Calculated properties

With transition-state theory on ωB97M-V//r²SCAN+rVV10, we obtain for the reaction O-[C5H13O2Si]* + MoO2Cl2 → O-MoO2Cl* + [C5H13O2Si]Cl at a full inhibitor layer of trimethoxy(propyl)silane (bound by Si(nPr)(OMe)3 + H* → SiC5H13O2* + CH4O; 2.0 per nm²) on model native oxide of W: a-WO₃, 4.1 OH nm⁻² (supercell area 1.46 nm², p_gas = 10 Pa) (remark: not checked against measurements; an unconfirmed saddle; one patch of a glass that a learned potential made; the separated products may be too high; with estimated vibrations) a log10 of the net rate per site in s⁻¹ at 250 °C, ignoring competing reactions of -13.0, a log10 of the net rate per site in s⁻¹ at 400 °C, ignoring competing reactions of -10.3 and a log10 of the net rate per site in s⁻¹ at 550 °C, ignoring competing reactions of -8.5.

With transition-state theory on rev-vdW-DF2//r²SCAN+rVV10, we obtain for the reaction Al(iBu)3 → Al(iBu)2* + iBu* (Al(iBu)3 = triisobutylaluminium) at a full inhibitor layer of butanethiol (bound by BuSH → C4H9S* + ½ H2; 5.7 per nm²), less one molecule per cell, on clean Ru(0001) surface (supercell area 1.57 nm², p_gas = 10 Pa) (remark: not checked against measurements; from a constrained structure, not a true saddle; the final products' energy is unknown; with estimated vibrations) a log10 of the net rate per site in s⁻¹ at 150 °C, ignoring competing reactions of -46.4, a log10 of the net rate per site in s⁻¹ at 250 °C, ignoring competing reactions of -38.0 and a log10 of the net rate per site in s⁻¹ at 350 °C, ignoring competing reactions of -32.3.

Calculations on the reaction MoO2Cl2 → MoO2Cl* + Cl* at a full inhibitor layer of aniline (bound by aniline → C6H6N* + H*; 1.7 per nm²) on bare a-HfO₂ (supercell area 1.19 nm², p_gas = 10 Pa) with transition-state theory on optB88-vdW//r²SCAN+rVV10 (remark: not checked against measurements; from a constrained structure, not a true saddle; in the adsorbed product the ligand only bridges to the surface; no saddle was found; one patch of a glass that a learned potential made; the product can fall back, so it assumes a further step that takes 1 s; with estimated vibrations) yield a log10 of the net rate per site in s⁻¹ at 250 °C, ignoring competing reactions of -4.1, a log10 of the net rate per site in s⁻¹ at 400 °C, ignoring competing reactions of -5.7 and a log10 of the net rate per site in s⁻¹ at 550 °C, ignoring competing reactions of -7.1.

With transition-state theory on rev-vdW-DF2//r²SCAN+rVV10, we obtain for the reaction Hf(NMe2)4 → Hf(NMe2)3* + NMe2* (Hf(NMe2)4 = tetrakis(dimethylamido)hafnium) at a full inhibitor layer of pyridine (bound by pyridine → C5H4N* + H*; 2.0 per nm²) on amorphous MoO₃ with 4.1 OH/nm² (model of the native oxide on Mo) (supercell area 1.46 nm², p_gas = 10 Pa) (remark: not checked against measurements; a structure isn't fully relaxed; a surface atom is drawn up, over an unknown barrier; from a constrained structure, not a true saddle; its electronic state is in doubt; one patch of a glass that a learned potential made; the product can fall back, so it assumes a further step that takes 1 s; with estimated vibrations) a log10 of the net rate per site in s⁻¹ at 150 °C, ignoring competing reactions of 0.9, a log10 of the net rate per site in s⁻¹ at 250 °C, ignoring competing reactions of -2.4 and a log10 of the net rate per site in s⁻¹ at 350 °C, ignoring competing reactions of -4.5.

Calculations on the reaction N-H* + Hf(NMe2)4 → N-Hf(NMe2)3* + HNMe2 (Hf(NMe2)4 = tetrakis(dimethylamido)hafnium) at a full inhibitor layer of octylphosphonic acid (bound by OctPO3H2 + NH2* → PC8H18O3* + NH3; 4.3 per nm²) on a-Si₃N₄ surface bearing 4.3 NH₂ groups and 4.3 NH groups per nm² (supercell area 1.16 nm², p_gas = 10 Pa) with transition-state theory on optB88-vdW//r²SCAN+rVV10 (remark: not checked against measurements; from a constrained structure, not a true saddle; its edge-sharing tetrahedra may be unusually reactive; one patch of a glass that a learned potential made; other bonds change too; the final products' energy is unknown; the slab has a lower form; with estimated vibrations) yield a log10 of the net rate per site in s⁻¹ at 150 °C, ignoring competing reactions of -149.6, a log10 of the net rate per site in s⁻¹ at 250 °C, ignoring competing reactions of -122.3 and a log10 of the net rate per site in s⁻¹ at 350 °C, ignoring competing reactions of -103.7.

Calculations on the reaction Mo(CO)6 → MoC6O6(NH2)* (in which the surface's Si-N bond parts, with what it took from the surface in brackets) on (101) face of α-cristobalite (SiO₂) bearing 4.9 NH₂ groups per square nanometer (supercell area 1.63 nm², p_gas = 10 Pa) with transition-state theory on ωB97M-V//r²SCAN+rVV10 (remark: r2SCAN+rVV10 missed its lab check on sticking probabilities; the product can fall back, so it assumes a further step that takes 1 s; the slab has a lower form; the surface is metastable, as it has a lower form; with estimated vibrations) yield a log10 of the net rate per site in s⁻¹ at 150 °C, ignoring competing reactions of -15.6, a log10 of the net rate per site in s⁻¹ at 250 °C, ignoring competing reactions of -12.6, a log10 of the net rate per site in s⁻¹ at 350 °C, ignoring competing reactions of -11.7 and a log10 of the net rate per site in s⁻¹ at 450 °C, ignoring competing reactions of -11.9.

Calculations on the reaction [C5H9O2]* + Mo(CO)6 → [C5H9O2]Mo(CO)5* + CO at a full inhibitor layer of pivalic acid (bound by tBuCOOH → C5H9O2* + ½ H2; 3.9 per nm²), less one molecule per cell, on clean TiN(100) surface (supercell area 1.78 nm², p_gas = 10 Pa) with transition-state theory on optB88-vdW//r²SCAN+rVV10 (remark: not checked against measurements; from a constrained structure, not a true saddle; its electronic state is in doubt; the final products' energy is unknown; with estimated vibrations) yield a log10 of the net rate per site in s⁻¹ at 150 °C, ignoring competing reactions of -52.7, a log10 of the net rate per site in s⁻¹ at 250 °C, ignoring competing reactions of -43.0 and a log10 of the net rate per site in s⁻¹ at 350 °C, ignoring competing reactions of -36.4.

Calculations on the reaction [C6H5N]H* + Ru(EtCp)2 → [C6H5N]Ru(EtCp)* + EtCpH (Ru(EtCp)2 = bis(ethylcyclopentadienyl)ruthenium) at a full inhibitor layer of aniline (bound by aniline → C6H6N* + ½ H2; 3.0 per nm²), less one molecule per cell, on bare Rh(111) (0.99 nm² cell, gas at 10 Pa) with transition-state theory on rev-vdW-DF2//r²SCAN+rVV10 (remark: not checked against measurements; an unconfirmed saddle; its electronic state is in doubt; r2SCAN+rVV10's magnetism here may be an artefact; the separated products may be too high; with estimated vibrations) yield a log10 of the net rate per site in s⁻¹ at 150 °C, ignoring competing reactions of -17.0, a log10 of the net rate per site in s⁻¹ at 250 °C, ignoring competing reactions of -14.0 and a log10 of the net rate per site in s⁻¹ at 350 °C, ignoring competing reactions of -11.9.